DFT results

According to r2SCAN on HSE06 geometries, the Cd_Ga-Fe_Ga complex in wurtzite gallium nitride in P63mc (charge 0, spin 2, about C1 symmetry, nucleus: Ga with 4 N at 1.93 to 1.95 Å, 3.23 Å from the atom with the most spin) has a C_Q(⁶⁹Ga) of 9.69 MHz and a Voronoi spin population of the atom of 0.017 electrons.